Computed values

compound & symmetry & system & functional & remark & result \\
\hline
AsP$_{3}$ & No. 6 & two-dimensional (2D) nanosheet, 3 layers thick & DFT (r2SCAN) & doubtful & electron affinity 4.12 eV \\
Ba$_{2}$SiS$_{4}$ & No. 40 & neutral vacancy on the barium sublattice (VBa) (11-fold site), 28-atom supercell, referenced to the pure elements & DFT-PBEsol & - & E$_{form}$ 7.16 eV \\
BaPdPb$_{3}$ & No. 42 & - & DFT (r2SCAN) & - & volume per atom 30.1 A^3/atom \\
Mg$_{6}$LaIn$_{2}$ & No. 123 & gallium at the indium position (GaIn), sublattice concentration 1/8 & DFT-PBEsol & - & density of states within about 0.4 eV of the Fermi energy 0.430 states/eV per atom \\
Zr$_{2}$Ni$_{2}$In(110) & No. 65 & thickness t = 15.0 Å & hybrid DFT (HSE06) & doubtful: it includes the strain energy of another functional's geometry & surface formation energy 2.01 J/m² \\
Y$_{3}$ScO$_{6}$ & No. 148 & sulfur at the oxygen position (SO) (site 2 of 2), sublattice concentration 1/24 & CAM-B3LYP & doubtful: the cell isn't fully relaxed & theoretical widest band gap in the vicinity of the Fermi level 8.357 eV; theoretical HOMO-LUMO energy gap ΔE$_{HL}$ 8.357 eV \\
KPO2F2 & Pnma & neutral P vacancy, 24-atom cell, from the pure elements & r2SCAN+D3(BJ) & - & E$_{form}$ 10.78 eV \\
KScSe$_{2}$ & - & thin film exposing the (11$\bar{2}$0) face, with a thickness of about 14 Å, orientation given in the ordered crystal's own axes & HSE12 & - & electron affinity 2.37 eV \\
Cu3InO6 & Cmmm & Zn substituting for Cu (4-fold site), 1 in 9 & hybrid DFT (HSE06) & - & density of states within about 0.4 eV of the Fermi energy 0.008 states/eV per atom; total spin magnetic moment of the cell 11 Bohr magnetons; max. atomic spin moment m$_{s}$ 1.082 Bohr magnetons \\
Hf$_{2}$CuGa & No. 225 & cobalt at the copper position (CoCu), 25% Co substitution & DFT (r2SCAN) & doubtful: the run may have ended in a false, metastable or unconverged electronic or spin state & unit cell dimension a 6.518 Å; mean dopant–neighbour distance over the 8 closest atoms 2.778 Å; ΔV$_{atom}$/V$_{atom}$ 0.050 % \\
Y$_{3}$CuAl$_{3}$Si$_{2}$(10$\bar{1}$0) & No. 189 & thickness t = 11.9 Å & DFT-PBEsol & doubtful & density of states within about 0.2 eV of the Fermi energy 0.496 states/eV per atom \\
InCr$_{4}$CoSe$_{8}$ & No. 119 & arsenic at the selenium position (AsSe) (next to 3 Cr and 1 In), sublattice concentration 1/16 & DFT (r2SCAN) & - & density of states within about 0.4 eV of the Fermi energy 0.235 states/eV per atom; spin polarisation near the Fermi level 90.13 %; total spin magnetic moment of the cell 18.93 Bohr magnetons; max. atomic spin moment m$_{s}$ 3.120 Bohr magnetons \\
Mg$_{2}$Ga$_{2}$S$_{2}$Se$_{3}$ & No. 164 & - & DFT (LDA) & - & electron effective mass m* 0.13 m_e \\
Y$_{3}$Co$_{2}$ & - & thin film exposing the (0001) face, ≈12 Å thick, Y → La substitution at the outermost Y sites & DFT-PBEsol & - & avg. NN distance r$_{NN}$ 2.783 Å; height difference Δz between the highest and lowest atoms 9.834 Å; first-neighbor distance from a substitutional site to the film's host atoms 2.865 Å \\
Ru$_{5}$Rh(10$\bar{1}$0) & No. 155 & thickness t = 4.0 Å & DFT-PBEsol & - & density of states within about 0.2 eV of the Fermi energy 1.606 states/eV per atom \\
Ca4MgAg5 & P4/mmm & Sr substituting for Ca (8-fold site), 1 in 16 & vdW-DF-C09 & doubtful: it includes the strain energy of another functional's geometry & substitutional energy 0.20 eV \\